Computed values

Formula, System, Theory, Remark, Result
reaction acac* → CH3C(CH)O* + CH3CO* on Ru(10-15), acac: acetylacetonate, harmonic transition-state theory on r²SCAN+rVV10//rev-vdW-DF2, the same calculation in rev-vdW-DF2 missed its lab check on barriers, "base-10 logarithm of the forward reaction rate constant in s⁻¹ at 200 °C 6.0; base-10 logarithm of the forward reaction rate constant in s⁻¹ at 300 °C 7.3; base-10 logarithm of the forward reaction rate constant in s⁻¹ at 400 °C 8.2; log10(k_rev/s⁻¹) at 300 °C, per site at unit coverages 6.4"
c-[CCH(O)CH2CH2CCHCHCH]* + O* → c-[C(O)CCHCHCHCCH2CH2]* + OH* on Rh(211), -, harmonic transition-state theory on RPBE//rev-vdW-DF2, -, "log10 of the forward rate constant in site⁻¹ s⁻¹ at 200 °C and unit coverages -0.6; log10 of the forward rate constant in site⁻¹ s⁻¹ at 300 °C and unit coverages 1.8; log10 of the forward rate constant in site⁻¹ s⁻¹ at 400 °C and unit coverages 3.5; log10(k_rev/s⁻¹) at 300 °C, per site at unit coverages -2.6"
Mo(CO)2(NO)* → Mo(CO)2* + NO* on Mo(321), -, harmonic transition-state theory on r²SCAN+rVV10//rev-vdW-DF2, the same calculation in rev-vdW-DF2 missed its lab check on barriers; the saddle has no imaginary mode on a rigid slab, "base-10 logarithm of the forward reaction rate constant in s⁻¹ at 200 °C 5.3; base-10 logarithm of the forward reaction rate constant in s⁻¹ at 300 °C 6.6; base-10 logarithm of the forward reaction rate constant in s⁻¹ at 400 °C 7.6; log10(k_rev/s⁻¹) at 300 °C, per site at unit coverages 6.9"